{"compound": "CaPt₃O₆", "space_group": "Cmmm", "method": "first-order quasi-harmonic phonons in HSE06 (with r²SCAN's k-mesh correction)", "HSE06 maximum directional coefficient of thermal expansion at room temperature [×10⁻⁶ K⁻¹]": 5.2}
{"compound": "Mg₄V₆N₁₂Te", "space_group": "I-43m", "method": "first-order quasi-harmonic phonons in HSE06 (with r²SCAN's k-mesh correction)", "HSE06 maximum directional coefficient of thermal expansion at room temperature [×10⁻⁶ K⁻¹]": 3.2, "linear CTE max abs(αi) (HSE06, T = 300 K) [×10⁻⁶ K⁻¹]": 3.2}